Simulation summary

The (100) surface plane of Ti8Si (I4/mmm) (film thickness 8.6 Å) was studied in PBEsol, where its E_vac − EF equals 3.63 eV.